DFT results

r2SCAN+U run on NiMnF6 [R-3, #148] finished: magnetization M = 0.6 μB per atom [experimental value: saturation moment per atom = 0.569 μB (LiSbF6 type, 4.2 K, magnetization vs 1/H)]
r2SCAN meta-GGA run on CsTiF5 [P4/m] finished: magnetization M = 0.0 μB per atom
r2SCAN meta-GGA run on Li2GaAlTe4 [I-4] finished: magnetization M = 0.0 μB per atom
DFT (PBEsol) run on SrY3Mg2 [P6/mmm] finished: magnetization M = 0.0 μB per atom
r2SCAN meta-GGA run on strontium selenogallate [I422, #97] finished: magnetization M = 0.0 μB per atom
r2SCAN meta-GGA run on LaCuZn4 [P-6m2, #187] finished: magnetization M = 0.0 μB per atom
r2SCAN+rVV10 run on K2AgNbO4 [Amm2, #38] finished: magnetization M = 0.0 μB per atom
r2SCAN+D4 run on La2ZnO2I4 [P-4m2, #115] finished: magnetization M = 0.0 μB per atom
r2SCAN+rVV10 run on YBC [C2/m, #12] finished: magnetization M = 0.0 μB per atom
r2SCAN meta-GGA run on Ca2CdP2 [Cmc21, #36] finished: magnetization M = 0.0 μB per atom
r2SCAN meta-GGA run on BiSbS3 [R3m, #160] finished: magnetization M = 0.0 μB per atom
r2SCAN meta-GGA run on lithium oxide [P63/mmc, #194] finished: magnetization M = 0.0 μB per atom